Compound; Functional; Remark; Result
hexagonal BeO(10-10)/tetragonal GeO2(101) heterointerface; r2SCAN+rVV10 with HSE06 band edges; -; "valence-band edge of the film above that of the substrate -0.37 eV; conduction-band edge of the film above that of the substrate 5.48 eV"
PdSn4 on top of AlN(0001); r2SCAN with HSE06 band edges; this method failed its lab check; "n-type Schottky barrier 2.25 eV; p-type Schottky barrier 3.35 eV"
rock-salt MgO(100)/TiO2(100) (P42/mnm) heterointerface; r2SCAN+rVV10 with dielectric-dependent hybrid r2SCAN band edges; this method missed its lab check; "valence-band edge of the film above that of the substrate -1.66 eV; conduction-band edge of the film above that of the substrate 3.70 eV"
CaTiO3(001) (orthorhombic perovskite structure) with a Co(0001) overlayer; r2SCAN+rVV10; this method failed a lab check: a work of adhesion's change between two substrates; "work of separation (WoS) 1.33 J/m2; Wad (capped at 2γ_metal) 1.33 J/m2; Young–Dupré contact angle 119 °"
B-terminated VB2(0001) (aluminium diboride structure) with a NiAl(110) overlayer; r2SCAN+rVV10; -; "work of separation (WoS) 3.59 J/m2; Wad (capped at 2γ_metal) 3.59 J/m2; Young–Dupré contact angle 37 °; vertical distance across the interface 1.81 Å"
α-FeSi2 on top of InP(100); r2SCAN with HSE06 band edges; "this method failed a lab check: a barrier's change between two contacts on one III–V crystal; this method failed a lab check: a barrier's change between two nitrides or other such compounds on Si or Ge"; "n-type Schottky barrier 0.35 eV; p-type Schottky barrier 0.99 eV"
Fd-3m YNi2(100) on Pnma PtSi(100); r2SCAN+rVV10; -; "work of interfacial separation 3.91 J/m2; minimum distance across the interface d_min 2.15 Å; ΔΦ (film relative to the substrate) -1.12 eV"
PdSn3 on 6H-SiC(0001); r2SCAN with HSE06 band edges; this method failed its lab check; "n-type Schottky barrier 1.34 eV; p-type Schottky barrier 1.57 eV"
BP(110) (zinc blende structure) with a Ce(001) overlayer; r2SCAN+rVV10; -; vertical distance across the interface 2.13 Å
F-43m AlSb(110) on R-3m RbErO2(10-14); r2SCAN+rVV10 with HSE06 band edges; 4f levels left out; "valence-band edge of the film above that of the substrate 2.03 eV; conduction-band edge of the film above that of the substrate -1.51 eV"
MoRh3 on c-BN(001); r2SCAN meta-GGA; -; areal energy density of the interface 4.53 J/m2
hexagonal CdSe(10-10)/tetragonal SnO2(110); r2SCAN+rVV10; -; "work of interfacial separation 1.19 J/m2; minimum distance across the interface d_min 2.18 Å; potential step due to the interface dipole -0.91 eV"
4H-SiC covered by a-Ba2La2O5; dielectric-dependent PBE0; a learned potential made the glass; theoretical band gap of the dielectric 4.245 eV
cubic RbAu(100)/tetragonal CaHCl(001) heterointerface; r2SCAN+rVV10 with HSE06 band edges; -; "valence-band edge of the film above that of the substrate 2.57 eV; conduction-band edge of the film above that of the substrate -2.18 eV"
IrTe2 on top of BP(110); r2SCAN meta-GGA; -; areal energy density of the interface 1.71 J/m2
amorphous Dy0.8Be0.2O1.4 on 4H-SiC; r2SCAN with hybrid band edges; "a learned potential made the glass; 4f levels left out"; valence-edge offset (barrier for holes) 2.287 eV
tetragonal AlGaAs2(001) [zincblende (100)]/cubic AlAs(100) heterointerface, lattice match 2; HSE06 hybrid DFT; not checked against measurements; "valence-band edge of the film above that of the substrate 0.26 eV; conduction-band edge of the film above that of the substrate 0.05 eV"
B2 TbMg(100)/triclinic HfZrO4(001) [baddeleyite (001)]; r2SCAN+rVV10; this method failed a lab check: work of separation; work of interfacial separation 3.10 J/m2
tetragonal Sr4As2O(001)/stannite Ag2ZnSnS4(001); r2SCAN+rVV10; -; "work of interfacial separation 1.06 J/m2; minimum distance across the interface d_min 2.48 Å; potential step due to the interface dipole -0.75 eV"
orthorhombic Nb2C(100)/tetragonal BAsO4(100) Schottky contact; r2SCAN+rVV10 with HSE06 band edges; this method failed a lab check: a barrier's change between two metals on one substrate; "n-type Schottky barrier 1.69 eV; p-type Schottky barrier 5.06 eV"
C49-TiSi2 on top of ZnS(001); r2SCAN meta-GGA; -; areal energy density of the interface -0.25 J/m2
largely disordered Sr3V on amorphous HfO2 with 2 O/nm² between them; r2SCAN with HSE06 band edges; "a learned potential made the glass; doubtful"; p-type Schottky barrier 4.611 eV
cubic BP(111)B/SiC(111)A (F-43m), lattice match 4; r2SCAN+rVV10; -; "work of separation (WoS) 6.22 J/m2; closest atomic contact across the interface 1.76 Å; interface dipole barrier 1.37 eV"
fcc Rh(100)/tetragonal GeO2(110) Schottky contact; r2SCAN+rVV10 with HSE06 band edges; this method failed a lab check: a barrier's change between two metals on one substrate; "n-type Schottky barrier 1.33 eV; p-type Schottky barrier 2.42 eV"
P-421m AgYTe2(100) on Pna21 MgGeN2(100); r2SCAN+rVV10; -; "work of interfacial separation 1.15 J/m2; minimum distance across the interface d_min 2.10 Å; potential step due to the interface dipole 1.01 eV"
Lu3In gate electrode on a-SiO2; r2SCAN meta-GGA; a learned potential made the glass; "effective work function 3.438 eV; work function of the metal surface exposed by separating the interface 3.051 eV; W_sep (unrelaxed) 2.368 J/m2"
tetragonal SrCu2O2(100)/rhombohedral MgPdF6(01-12) heterointerface; r2SCAN+rVV10 with HSE06 band edges; -; "valence-band edge of the film above that of the substrate 2.59 eV; conduction-band edge of the film above that of the substrate 1.45 eV"
PdCoO2 on CdSe(000-1); r2SCAN with HSE06 band edges; "this method failed a lab check: a barrier's change between two contacts on one III–V crystal; this method failed a lab check: a barrier's change between two nitrides or other such compounds on Si or Ge"; "n-type Schottky barrier 0.73 eV; p-type Schottky barrier 0.68 eV"
TaFeTe3 in bilayer form; r2SCAN+rVV10; this method failed a lab check: work of separation; interlayer separation energy 0.338 J/m2
Zr2Rh on top of InGaAs2(001); r2SCAN with HSE06 band edges; this method failed its lab check; "n-type Schottky barrier -0.21 eV; p-type Schottky barrier 0.73 eV"
TiTe on GaN(10-10); r2SCAN with HSE06 band edges; this method failed its lab check; "n-type Schottky barrier 0.30 eV; p-type Schottky barrier 2.85 eV"
Fm-3m LaMg3(110) on R-3m B6P(10-11); r2SCAN+rVV10 with HSE06 band edges; this method failed a lab check: a barrier's change between two metals on one substrate; "n-type Schottky barrier 1.24 eV; p-type Schottky barrier 1.97 eV"